F_O in amorphous In-Ga-Zn-O (In:Ga:Zn = 4:2:3), at an O site originally bonded to Ga at 1.88 Å, Zn at 2.05 Å, Zn at 2.06 Å, In at 2.41 Å
functional: HSE06 (relaxed in HSE06)
remark: a learned potential made the glass; not checked against measurements; one site in one model
Fermi level, counted upwards from the conduction band minimum, at which the ion takes two electrons and parts into a neutral O vacancy and a distant ion (charge +1): 0.58 eV

F on O's site in amorphous In-Zn oxide (In:Zn = 1:1), mean over sites
functional: HSE06
remark: a learned potential made the glass; not checked against measurements; the sites that gave a value needn't be typical; some of the neutral vacancies are shallow in r2SCAN, and may ionise in a larger cell
Fermi level, counted upwards from the conduction band minimum, at which the ion takes two electrons and parts into a neutral O vacancy and a distant ion (charge +1): 0.73 eV

F_O in amorphous In-Ga-Zn-O (In:Ga:Zn = 2:3:1), at an O site originally bonded to Ga at 1.83 Å, In at 2.01 Å, In at 2.33 Å
functional: HSE06
remark: a learned potential made the glass; not checked against measurements; one site in one model
Fermi level, counted upwards from the conduction band minimum, at which the ion takes two electrons and parts into a neutral O vacancy and a distant ion (charge +1): -0.16 eV

Cl_O in amorphous In-Ga-Zn-O (In:Ga:Zn = 2:1:1), at an O site originally bonded to Zn at 1.94 Å, In at 2.12 Å, In at 2.14 Å, In at 2.19 Å
functional: HSE06
remark: a learned potential made the glass; not checked against measurements; one site in one model; includes a lasting rearrangement of the glass
Fermi level, counted upwards from the conduction band minimum, at which the ion takes two electrons and parts into a neutral O vacancy and a distant ion (charge +1): 0.61 eV